* SiGe3S8 (P1, #1): HSE06+D3(BJ) (remark: doubtful) hole eff. mass (directional harmonic avg.) 0.820 m₀
* Ra2Rb2O3 (C2/m, #12): vdW-DF2 (remark: doubtful) hole eff. mass (directional harmonic avg.) 2.408 m₀
* CsY2RbS4 (P-6m2, #187): DFT-PBEsol hole eff. mass (directional harmonic avg.) 0.762 m₀, polycrystalline shear modulus in the Voigt-Reuss-Hill approximation 27.62 GPa, modulus of elasticity (Hill average) 69.02 GPa, elastic stiffness constant C11 83.46 GPa, elastic stiffness constant C12 28.23 GPa
* Sr5TeS3Se (Cm): DFT-PBEsol hole eff. mass (directional harmonic avg.) 0.479 m₀, polycrystalline shear modulus in the Voigt-Reuss-Hill approximation 29.85 GPa, modulus of elasticity (Hill average) 73.74 GPa, highest Γ-point phonon frequency of the simulation cell 221.7 cm^-1, alloy formation enthalpy from the C2/m parent compounds Sr5S4Se and Sr5Te4Se 24.91 meV atom⁻¹, Poisson's ratio (Voigt–Reuss–Hill average) 0.235
* MgWO4 (Cmcm): optPBE-vdW hole eff. mass (directional harmonic avg.) 1.525 m₀, polycrystalline shear modulus in the Voigt-Reuss-Hill approximation 41.65 GPa, modulus of elasticity (Hill average) 101.9 GPa, Poisson's ratio (Voigt–Reuss–Hill average) 0.224, longitudinal acoustic velocity (polycrystalline average) 4.601 km s⁻¹
* IrNaRbCsCl6 (F-43m, #216): vdW-DF3-opt2 hole eff. mass (directional harmonic avg.) 2.390 m₀, polycrystalline shear modulus in the Voigt-Reuss-Hill approximation 15.09 GPa, modulus of elasticity (Hill average) 38.50 GPa, Poisson's ratio (Voigt–Reuss–Hill average) 0.275, longitudinal acoustic velocity (polycrystalline average) 3.441 km s⁻¹, polycrystalline shear wave velocity 1.916 km s⁻¹
* BiAl4InSb4 (Cm, #8): DFT-PBEsol hole eff. mass (directional harmonic avg.) 0.111 m₀, polycrystalline shear modulus in the Voigt-Reuss-Hill approximation 26.01 GPa, modulus of elasticity (Hill average) 66.36 GPa, Poisson's ratio (Voigt–Reuss–Hill average) 0.276, longitudinal acoustic velocity (polycrystalline average) 4.111 km s⁻¹
* SiGeN2 (Pmn21): DFT-PBEsol hole eff. mass (directional harmonic avg.) 0.359 m₀, polycrystalline shear modulus in the Voigt-Reuss-Hill approximation 68.01 GPa, modulus of elasticity (Hill average) 174.7 GPa, highest Γ-point phonon frequency of the simulation cell 962.2 cm^-1, alloy formation enthalpy from the Pnnm parent compounds SiN and GeN -17.43 meV atom⁻¹, Poisson's ratio (Voigt–Reuss–Hill average) 0.285
* TaLiO2 (P63/mmc, #194): mTASK hole eff. mass (directional harmonic avg.) 0.661 m₀
* Al2SeSI2 (P-1): DFT (LDA) (remark: doubtful: it relaxed to a cell whose proportions differ from the given one's by over 8%) hole eff. mass (directional harmonic avg.) 0.728 m₀, polycrystalline shear modulus in the Voigt-Reuss-Hill approximation 7.99 GPa, modulus of elasticity (Hill average) 20.58 GPa, Poisson's ratio (Voigt–Reuss–Hill average) 0.287
* GaPdZrLi (F-43m, #216): DFT-PBEsol hole eff. mass (directional harmonic avg.) 0.723 m₀, polycrystalline shear modulus in the Voigt-Reuss-Hill approximation 64.45 GPa, modulus of elasticity (Hill average) 165.2 GPa, elastic stiffness constant C11 172.9 GPa, elastic stiffness constant C12 102.7 GPa
* Na2CsSbS4 (I-42m, #121): SOGGA11 (remark: doubtful) hole eff. mass (directional harmonic avg.) 3.402 m₀
* Zn5In2S8 (I-4m2): DFT-PBEsol hole eff. mass (directional harmonic avg.) 0.463 m₀, polycrystalline shear modulus in the Voigt-Reuss-Hill approximation 27.51 GPa, modulus of elasticity (Hill average) 71.30 GPa, elastic stiffness constant C11 102.8 GPa, elastic stiffness constant C12 24.35 GPa
* BiKRbCs (F-43m, #216): DFT (LDA) (remark: doubtful) hole eff. mass (directional harmonic avg.) 0.641 m₀
* Ca4N2HI (R-3m): LDA (VWN) hole eff. mass (directional harmonic avg.) 0.556 m₀
* SnCdGe2O6 (R3, #146): vdW-DF3-opt2 (remark: doubtful: it relaxed to a cell whose proportions differ from the given one's by over 8%) hole eff. mass (directional harmonic avg.) 1.236 m₀
* ZnLiCsSe2 (I-4m2, #119): DFT-PBEsol hole eff. mass (directional harmonic avg.) 0.528 m₀, polycrystalline shear modulus in the Voigt-Reuss-Hill approximation 19.35 GPa, modulus of elasticity (Hill average) 47.40 GPa, elastic stiffness constant C11 65.11 GPa, elastic stiffness constant C12 10.54 GPa
* CdIn2SiAs2P2 (Fmm2): r2SCAN+rVV10 hole eff. mass (directional harmonic avg.) 0.216 m₀, alloy formation enthalpy from the I-42m parent compounds CdIn2SiAs4 and CdIn2SiP4 5.732 meV atom⁻¹
* GeSi4C5 (Imm2): DFT (LDA) (remark: doubtful) hole eff. mass (directional harmonic avg.) 0.544 m₀
* SnCdMgS3 (P3m1, #156): EV93 hole eff. mass (directional harmonic avg.) 0.621 m₀
* BaScSiF (P4/nmm): DFT (r2SCAN) (remark: doubtful) hole eff. mass (directional harmonic avg.) 1.136 m₀
* K5BrI4 (I4/mmm, #139): PBEsol+D3(BJ) hole eff. mass (directional harmonic avg.) 1.010 m₀
* HHgCl3 (P-1, #2): SCAN+rVV10 (remark: doubtful) hole eff. mass (directional harmonic avg.) 1.667 m₀
* PbGa2BaO6 (R-3, #148): DFT-PBEsol (remark: doubtful) hole eff. mass (directional harmonic avg.) 2.000 m₀
* ZnCdRb2F6 (Fm-3m, #225): DFT (r2SCAN) (remark: doubtful) hole eff. mass (directional harmonic avg.) 1.083 m₀
* SiGe9 (I-4m2, #119): DFT-PBEsol (remark: doubtful: the gap is so narrow that the bands may be inverted) hole eff. mass (directional harmonic avg.) 0.037 m₀
* Pb3Sn2S2Se3 (R3m): hybrid DFT (HSE06) (remark: doubtful) hole eff. mass (directional harmonic avg.) 0.095 m₀
* KLaS2 (potassium lanthanum sulfide) (P63/mmc, #194): DFT (r2SCAN) hole eff. mass (directional harmonic avg.) 1.553 m₀
* In4AsP3 (Cm, #8): DFT (r2SCAN) hole eff. mass (directional harmonic avg.) 0.163 m₀, highest Γ-point phonon frequency of the simulation cell 322.9 cm^-1, alloy formation enthalpy from the P63mc parent compounds InP and InAs 4.589 meV atom⁻¹
* In3Ga2AlAs6 (Pmm2): r2SCAN+D3(BJ)-ATM hole eff. mass (directional harmonic avg.) 0.119 m₀
* BAl4Sb5 (I-4, #82): DFT-PBEsol hole eff. mass (directional harmonic avg.) 0.174 m₀, polycrystalline shear modulus in the Voigt-Reuss-Hill approximation 34.39 GPa, modulus of elasticity (Hill average) 86.80 GPa, elastic stiffness constant C11 98.80 GPa, elastic stiffness constant C12 37.32 GPa
* Rb2SeI4 (I4/mmm, #139): DFT-PBEsol hole eff. mass (directional harmonic avg.) 3.455 m₀, polycrystalline shear modulus in the Voigt-Reuss-Hill approximation 5.16 GPa, modulus of elasticity (Hill average) 12.94 GPa, elastic stiffness constant C11 18.48 GPa, elastic stiffness constant C12 4.47 GPa